{"compound": "reaction Ru(CO)4* + O* → Ru(CO)3* + CO2* on Ru(0001) precovered with 10.1 O per nm²", "system": "in-plane cell area 1.59 nm²", "method": "RPBE//rev-vdW-DF2", "remark": "a ligand is bound by another atom than usual; the barrier may be too high, as the path starts above the reactants' lowest state; the barrier may be too low, as DFT didn't follow the whole path; DFT didn't follow the whole path", "activation barrier from the separately adsorbed reactants [eV]": 2.10}
{"compound": "elementary step acac* + CH3OH* -> Hacac* + CH3O* on the Ir(100) surface", "system": "Hacac: acetylacetone (enol), acac: acetylacetonate", "method": "rev-vdW-DF2", "remark": "this method missed its lab check; close to its periodic image, so may depend on the cell's size", "activation barrier from the separately adsorbed reactants [eV]": 0.47}
{"compound": "the reaction SiH4* + F* → SiH3* + HF* on Si-terminated tetragonal MoSi2(112) precovered with 9.7 F per nm²", "system": "1.24 nm² cell", "method": "r2SCAN+rVV10//rev-vdW-DF2", "remark": "the same calculation in rev-vdW-DF2 missed its lab check on clean surfaces' barriers; the surface itself rearranges; the layer rearranges into a higher form than its reference, and a lower one may exist; may include a further rebuilding of the surface", "activation barrier from the separately adsorbed reactants [eV]": 2.42, "reverse activation barrier from the separately adsorbed products [eV]": 1.77, "energy of the transition state less that on the clean surface, both relative to the gas [eV]": 1.29}
{"compound": "cyclo[CH(O)CHCH2CH2CHCH](ads) + O(ads) → cyclo[CH(O)CHCHCH2CHCH](ads) + OH(ads) on Rh(100)", "method": "rev-vdW-DF2", "remark": "this method missed its lab check", "activation barrier from the separately adsorbed reactants [eV]": 1.33}
{"compound": "reaction HfNF* + H* → HfN* + HF* on Hf/N-terminated HfN(100)", "method": "rev-vdW-DF2", "remark": "this method missed its lab check; freeing the products takes more than this barrier; a lower minimum lies just before the saddle; only an estimate, as no saddle converged; a reactant or product has no intact minimum", "activation barrier from the separately adsorbed reactants [eV]": 2.72}
{"compound": "reaction H2* + Cl* → HCl* + H* on Ni-terminated δ-Ni2Si(100) (axes b < a < c) precovered with 5.7 Cl per nm²", "system": "in-plane cell area 1.05 nm²", "method": "r2SCAN+rVV10//rev-vdW-DF2", "remark": "the same calculation in rev-vdW-DF2 missed its lab check on clean surfaces' barriers", "activation barrier from the separately adsorbed reactants [eV]": 1.20}
{"compound": "reaction Ni(CH2CHCH2)(Cp)* + H* → Ni(CH2CHCH2)* + CpH* on Al/Ni-terminated NiAl(110) precovered with 10.7 H per nm²", "system": "in-plane cell area 0.94 nm²", "method": "rev-vdW-DF2", "remark": "this method missed its lab check on clean surfaces' barriers; the layer rearranges into a higher form than its reference, and a lower one may exist; the path may rise further; only an estimate, as no saddle converged", "activation barrier from the separately adsorbed reactants [eV]": 1.23}
{"compound": "Al(CH3)3Cl* + NiCl* → Al(CH3)2Cl* + Ni(CH3)Cl* step on the (10-11) surface of Ni2Al3 with Al termination", "method": "r2SCAN+rVV10//rev-vdW-DF2", "remark": "the same calculation in rev-vdW-DF2 missed its lab check; the barrier may be far too high, as the path may not begin at the reactant's lowest pose; only an estimate, as no saddle converged", "activation barrier from the separately adsorbed reactants [eV]": 1.12}
{"compound": "reaction HfBr4* + Si* → HfBr3* + SiBr* on Si-terminated HfSi(210) (axes b < c < a)", "method": "r2SCAN+rVV10//rev-vdW-DF2", "remark": "the same calculation in rev-vdW-DF2 missed its lab check", "activation barrier from the separately adsorbed reactants [eV]": 1.42}
{"compound": "surface step AlH3I* + ZrI3* → ZrHI3* + AlH2I* at the Al-terminated (110) facet of D0_23-type ZrAl3", "method": "rev-vdW-DF2", "remark": "this method missed its lab check", "activation barrier from the separately adsorbed reactants [eV]": 0.21}
{"compound": "elementary step CH2CHCH2* + O* → CH2CCH2* + OH* on Pt(111)", "method": "RPBE//rev-vdW-DF2", "activation barrier from the separately adsorbed reactants [eV]": 1.64}
{"compound": "the reaction TiCp2* + H* → Ti(Cp)* + CpH* on Si-terminated TiSi(210) (axes b < c < a)", "method": "optB88-vdW//rev-vdW-DF2", "remark": "the same calculation in rev-vdW-DF2 missed its lab check; the surface itself rearranges; the path may rise further; a lower minimum lies just before the saddle; only an estimate, as no saddle converged", "activation barrier from the separately adsorbed reactants [eV]": 1.43}
{"compound": "the reaction AlH(CH3)2* + RuCl4* → AlH(CH3)2Cl* + RuCl3* on Al/Ru-terminated RuAl(110)", "method": "r2SCAN+rVV10//rev-vdW-DF2", "remark": "the same calculation in rev-vdW-DF2 missed its lab check; close to its periodic image, so may depend on the cell's size; the barrier may be too low, as DFT didn't follow the whole path; the slab's lower magnetic state isn't used", "activation barrier from the separately adsorbed reactants [eV]": 0.92}
{"compound": "reaction of adsorbed AlCl2 with adsorbed CuI to form adsorbed AlCl2I and an adsorbed copper atom on Al/Cu-terminated θ-CuAl2(101)", "method": "r2SCAN+rVV10//rev-vdW-DF2", "remark": "the same calculation in rev-vdW-DF2 missed its lab check; the saddle is only one stage's, and another may be higher; DFT didn't follow the whole path", "activation barrier from the separately adsorbed reactants [eV]": 0.35}
{"compound": "reaction MoO2(acac)2* + H* → MoO2(acac)* + Hacac* on Mo(321) precovered with 7.8 H per nm²", "system": "1.67 nm² cell, Hacac: acetylacetone (enol), acac: acetylacetonate", "method": "RPBE//rev-vdW-DF2", "remark": "the barrier may be far too high, as the path may not begin at the reactant's lowest pose; DFT didn't follow the whole path", "activation barrier from the separately adsorbed reactants [eV]": 1.14}
{"compound": "reaction SiH4* + Cl* → SiH3* + HCl* on Si-terminated PtSi(011) (axes b < a < c) precovered with 6.3 Cl per nm²", "system": "in-plane cell area 1.58 nm²", "method": "RPBE//rev-vdW-DF2", "remark": "the layer rearranges into a higher form than its reference, and a lower one may exist; only an estimate, as no saddle converged", "activation barrier from the separately adsorbed reactants [eV]": 1.34}